crystal	space group	system	theory	remark	result
intermetallic HfRh3	No. 221	(111) face, t_film = 6.8 Å	GGA-PBE	-	mean nearest-neighbor separation 2.725 Å; film thickness (nucleus to nucleus) 4.432 Å; shortest interatomic distance 2.709 Å
tetrataenite (NiFe)	-	(101) face, t_film = 12.1 Å	GGA-PBEsol	-	mean nearest-neighbor separation 2.447 Å; film thickness (nucleus to nucleus) 10.08 Å; shortest interatomic distance 2.433 Å
PtPdSi2	Pmc21	(010) surface, 6.0 Å film	r²SCAN	-	mean nearest-neighbor separation 2.370 Å; film thickness (nucleus to nucleus) 4.671 Å; shortest interatomic distance 2.343 Å
InGaNAs	No. 160	(11-20) face, t_film = 3.8 Å	GGA-PBE	-	mean nearest-neighbor separation 2.064 Å; film thickness (nucleus to nucleus) 2.886 Å; shortest interatomic distance 1.867 Å
hcp Rh	No. 194	(0001) face, t_film = 8.8 Å	GGA-PBE	-	mean nearest-neighbor separation 2.682 Å; film thickness (nucleus to nucleus) 6.518 Å; shortest interatomic distance 2.682 Å
B20 NiSi	No. 198	(001) face, t_film = 4.5 Å	GGA-PBEsol	-	mean nearest-neighbor separation 2.272 Å; film thickness (nucleus to nucleus) 2.830 Å; shortest interatomic distance 2.254 Å
Mo	Im-3m	(311) surface, 3.8 Å film	GGA-PBEsol	-	mean nearest-neighbor separation 2.394 Å; film thickness (nucleus to nucleus) 2.372 Å; shortest interatomic distance 2.298 Å
Te-I	-	(0001) face, t_film = 6.0 Å	GGA-PBEsol	-	mean nearest-neighbor separation 3.031 Å; film thickness (nucleus to nucleus) 3.456 Å; shortest interatomic distance 3.031 Å
Hf2N2S	No. 194	(11-20) face, t_film = 5.4 Å	GGA-PBE	-	mean nearest-neighbor separation 2.153 Å; film thickness (nucleus to nucleus) 6.240 Å; shortest interatomic distance 2.039 Å
cadmium mercury zinc telluride CdHgZnTe3	No. 44	(010) face, t_film = 6.7 Å	GGA-PBEsol	-	mean nearest-neighbor separation 2.690 Å; film thickness (nucleus to nucleus) 4.944 Å; shortest interatomic distance 2.587 Å
intermetallic CuAl3	No. 164	(10-10) face, t_film = 7.3 Å	GGA-PBEsol	-	mean nearest-neighbor separation 2.540 Å; film thickness (nucleus to nucleus) 4.903 Å; shortest interatomic distance 2.474 Å
GaAlNAs	No. 160	(11-20) face, t_film = 3.6 Å	GGA-PBE	-	mean nearest-neighbor separation 1.983 Å; film thickness (nucleus to nucleus) 2.859 Å; shortest interatomic distance 1.824 Å
intermetallic ZrNi	-	thin film exposing the (001) face, approximately 8 Å thick, with Pt on the outermost Ni sites	GGA-PBE	-	mean nearest-neighbor separation 2.673 Å; height difference Δz between the highest and lowest atoms 6.234 Å; distance from a substituent to the closest unsubstituted atom of the slab 2.729 Å
ordered Zr0.5Ti0.5N	No. 123	(110) face, t_film = 8.9 Å	GGA-PBE	-	mean nearest-neighbor separation 2.118 Å; film thickness (nucleus to nucleus) 6.818 Å; shortest interatomic distance 1.975 Å
ordered Cs0.5Rb0.5I	No. 166	(11-20) face, t_film = 10.8 Å	GGA-PBE	-	mean nearest-neighbor separation 3.677 Å; film thickness (nucleus to nucleus) 8.085 Å; shortest interatomic distance 3.602 Å
Al6P3As2Sb	No. 5	(100) face, t_film = 18.0 Å	GGA-PBEsol	-	mean nearest-neighbor separation 2.406 Å; film thickness (nucleus to nucleus) 16.56 Å; shortest interatomic distance 2.339 Å
ordered Mg0.5Zn0.5O	No. 123	(110) face, t_film = 6.4 Å	GGA-PBEsol	-	mean nearest-neighbor separation 2.108 Å; film thickness (nucleus to nucleus) 4.340 Å; shortest interatomic distance 2.089 Å
GaAl4P3As2	No. 44	(100) face, t_film = 5.9 Å	GGA-PBE	-	mean nearest-neighbor separation 2.382 Å; film thickness (nucleus to nucleus) 4.489 Å; shortest interatomic distance 2.335 Å
zirconium silicide ZrSi2	No. 63	(001) face, t_film = 5.5 Å	GGA-PBEsol	-	mean nearest-neighbor separation 2.528 Å; film thickness (nucleus to nucleus) 3.808 Å; shortest interatomic distance 2.373 Å
intermetallic Fe3CoPdNi	No. 8	(010) face, t_film = 5.4 Å	GGA-PBEsol	-	mean nearest-neighbor separation 2.406 Å; film thickness (nucleus to nucleus) 3.889 Å; shortest interatomic distance 2.360 Å
intermetallic TaWMo	No. 42	(100) face, t_film = 6.4 Å	GGA-PBEsol	-	mean nearest-neighbor separation 2.587 Å; film thickness (nucleus to nucleus) 4.794 Å; shortest interatomic distance 2.540 Å
HfWCN	P3m1	(11-20) surface, 5.9 Å film	GGA-PBEsol	-	mean nearest-neighbor separation 2.071 Å; film thickness (nucleus to nucleus) 4.574 Å; shortest interatomic distance 1.986 Å
Ni3Cu3Al2	R-3m	(11-20) surface, 8.1 Å film	GGA-PBE	-	mean nearest-neighbor separation 2.442 Å; film thickness (nucleus to nucleus) 6.241 Å; shortest interatomic distance 2.380 Å
intermetallic Be2MnCo	No. 225	(110) face, t_film = 5.6 Å	GGA-PBEsol	-	mean nearest-neighbor separation 2.235 Å; film thickness (nucleus to nucleus) 3.783 Å; shortest interatomic distance 2.207 Å
PbGeSi4	No. 156	(11-20) face, t_film = 4.1 Å	GGA-PBE	-	mean nearest-neighbor separation 2.419 Å; film thickness (nucleus to nucleus) 3.350 Å; shortest interatomic distance 2.307 Å
tantalum tungsten sulfide TaWS4	No. 8	2D sheet, 1-layer slab	PBE+D3(BJ)	-	mean nearest-neighbor separation 2.428 Å; height difference Δz between the highest and lowest atoms 3.153 Å; unit-cell parameter a 3.244 Å; cell parameter along the b axis 5.629 Å
titanium niobium silicide TiNbSi4	No. 22	(110) face, t_film = 4.2 Å	GGA-PBE	-	mean nearest-neighbor separation 2.505 Å; film thickness (nucleus to nucleus) 2.305 Å; shortest interatomic distance 2.463 Å
Ta2NbP3	Amm2	(010) surface, 6.6 Å film	GGA-PBEsol	doubtful: the cells may differ in a second way, such as a distortion that only some of them made, so their differences needn't come from the stated change	mean nearest-neighbor separation 2.498 Å; film thickness (nucleus to nucleus) 6.104 Å; shortest interatomic distance 2.460 Å
ordered PbS0.5Te0.5	No. 12	(010) face, t_film = 11.0 Å	GGA-PBEsol	-	mean nearest-neighbor separation 2.891 Å; film thickness (nucleus to nucleus) 9.217 Å; shortest interatomic distance 2.779 Å
RuCoGeSi	No. 4	(100) face, t_film = 4.6 Å	GGA-PBEsol	-	mean nearest-neighbor separation 2.368 Å; film thickness (nucleus to nucleus) 3.102 Å; shortest interatomic distance 2.366 Å
Ru	-	thin film exposing the (111) face, approximately 11 Å thick, with Cu on the outermost Ru sites	GGA-PBEsol	-	mean nearest-neighbor separation 2.617 Å; height difference Δz between the highest and lowest atoms 8.474 Å; distance from a substituent to the closest unsubstituted atom of the slab 2.616 Å
potassium gallium fluoride KGaF4	No. 119	-	GGA-PBEsol	doubtful: the pseudopotential, basis or grid may have caused an error	mean nearest-neighbor separation 1.980 Å; shortest interatomic distance 1.833 Å